DFT results

formula  case  theory  remark  C_Q (e²qQ/h) of ¹⁷O [MHz]
amorphous InGaZnO4 of low density (5.53 g/cm³)  O atom (bonded to 1 In, 1 Ga and 1 Zn; 2.99 Å from the defect) at interstitial H (charge -1; as a hydroxyl; nearest metals Ga at 2.3 Å, Zn at 2.4 Å, Zn at 2.7 Å, Ga at 2.8 Å and In at 2.9 Å)  LAK on r2SCAN geometries  such values missed their lab check; a learned potential made the glass; metals trap two of the electrons, and in HSE06 such forms are almost never as stable as charge +1  5.06